Computed values

When antiperovskite Sc3BIn is calculated with PBEsol, the formation energy is -0.42 eV per atom.
When hexagonal CeAuSn (P6_3mc) (under uniaxial strain of +2% in the [0001] direction) is calculated with PBEsol, the mean transverse strain is -0.481 %.
We ran LAK on monoclinic sodium ferrite (NaFeO2) (C2/m) and found that its computed band gap is 1.35 eV.
We ran r2SCAN on CoIr2 (P-3m1) (+1% biaxial strain in the (0001) plane) and found that its density of states within about 0.2 eV of the Fermi level is 0.968 states/eV per atom, its mean Fermi velocity is 4.777 10⁵ m/s, its spin polarisation near the Fermi level is -21.68 % and its largest spin moment on one atom is 1.835 μB.
When rhombohedral ordered Hf0.4Zr0.4Ti0.2Se2 (R-3m) is calculated with SevenNet-l3i5 (machine-learned potential) (remark: doubtful: it relaxed to a cell whose proportions differ from the given one's by over 8%), the elastic constant C44 is 18.42 GPa.
When AuCo2Sn (P-6m2) (spins alternating (10-10) planes) is calculated with PBEsol, the density is 11.18 g/cm³ and the mean distance to the nearest neighbour is 2.456 Å.
When tetragonal LiFeP (P4/nmm) is calculated with PET-OMat-S (machine-learned potential), the volume is 13.3 Å³ per atom.
We ran r2SCAN on ScCo4Si (P-6m2) and found that its density of states within about 0.2 eV of the Fermi level is 0.655 states/eV per atom, its spin polarisation near the Fermi level is -36.59 % and its largest spin moment on one atom is 1.768 μB.